Simulation summary

Al1 In1 Mg1 Sc1 (Pmmm)
functional: PET-OMAD-S (machine-learned potential)
energy of formation: -0.35 eV/atom

CHP$_{5}$O$_{3}$ (Cc)
functional: r²SCAN+D3(BJ)
energy of formation: -0.63 eV/atom

Ni3 O6 Pt1 (R3)
functional: rVV10
remark: not the ground state
energy of formation: -0.85 eV/atom

W2MnTe4Se2 (P3m1)
functional: SevenNet-0 (machine-learned potential)
remark: not the ground state; doubtful: it includes the strain energy of another functional's geometry
energy of formation: -0.21 eV/atom

LaPdAuSn2 (P4/nmm)
functional: TPSS
remark: doubtful: it includes the strain energy of another functional's geometry
energy of formation: -0.75 eV/atom

C$_{16}$H$_{4}$Cl$_{4}$N$_{4}$ (P-1)
functional: PET-OMAD-S+D3(BJ) (machine-learned potential)
energy of formation: 0.10 eV/atom

digallium pentatelluride (Ga$_{2}$Te$_{5}$) (Cmc2$_{1}$)
functional: PET-MAD-S 1.6+D3(BJ) (machine-learned potential)
energy of formation: -0.29 eV/atom

Au1 Mo3 (Pm-3n)
functional: hybrid DFT (HSE06)
energy of formation: 0.25 eV/atom

Nb8 Ru3 Zn1 (P4/mmm)
functional: optB86b-vdW
remark: doubtful: it includes the strain energy of another functional's geometry
energy of formation: -0.09 eV/atom

Al1 Ir1 Y1 (P-62m)
functional: DFT (PBEsol)
energy of formation: -0.88 eV/atom

Cu8Al (C2/m)
functional: PET-OMat-S (machine-learned potential)
energy of formation: -0.08 eV/atom

lithium thiogallate (LiGaS$_{2}$) (Amm2)
functional: AM05
remark: doubtful: it includes the strain energy of another functional's geometry
energy of formation: -0.85 eV/atom

Cr1 F4 Ge1 (C2/c)
functional: hybrid DFT (HSE06)
remark: not the ground state; doubtful: it includes the strain energy of another functional's geometry
energy of formation: -2.32 eV/atom

Al3B4Sb5As2 (Imm2)
functional: DFT (r2SCAN)
energy of formation: 0.18 eV/atom

ZrRu2Sn (Fm-3m)
functional: PET-OMat-S (machine-learned potential)
energy of formation: -0.57 eV/atom

Br1 Cr1 I2 (Ama2)
functional: optPBE-vdW
remark: not the ground state
energy of formation: -0.85 eV/atom

As2WTe3 (P-3m1)
functional: rev-vdW-DF2
energy of formation: 0.33 eV/atom

zinc metastannate (ZnSnO$_{3}$) (Amm2)
functional: SOGGA
energy of formation: -1.33 eV/atom

GaAlN2 (P63mc)
functional: HSE06+D3(BJ)
remark: doubtful: it includes the strain energy of another functional's geometry
energy of formation: -0.89 eV/atom

TiW2Ga3 (Cmmm)
functional: DFT (PBEsol)
energy of formation: -0.05 eV/atom

Mo1 Se6 Sn1 Zr1 (P3m1)
functional: r²SCAN+rVV10
energy of formation: -0.76 eV/atom

Hg1 N6 (P2$_{1}$/c)
functional: rev-vdW-DF2
energy of formation: 0.65 eV/atom
measured: Hg1 N6 (Pca21): formation enthalpy = 141.5 kcal/mol

Fe4 Ni3 Pt2 (Imm2)
functional: DFT (PBEsol)
energy of formation: -0.09 eV/atom

Ca1 In4 Ti2 (I4/mmm)
functional: DFT (PBEsol)
energy of formation: -0.29 eV/atom